[PBEsol] CdBaPF (space group P4/nmm, tetragonal), carriers: electrons, per-atom: 0.05 (remark: the doped crystal may be unstable): superconducting critical temperature T_c with 0.05 extra electrons per atom = 1.4 K, anisotropic T_c at a doping of 0.05 electrons per atom = 1.6 K, electron-phonon coupling constant λ at a doping of 0.05 electrons per atom = 0.52, logarithmic average phonon frequency ω_log at a doping of 0.05 electrons per atom = 10.7 meV
[r2SCAN+rVV10] MnCs2Te2 (space group Ibam, orthorhombic): D_calc = 4.47 g/cm^3, signed distance to the hull of all other phases (positive above) = -33 meV/atom, cohesive energy = 3.12 eV atom⁻¹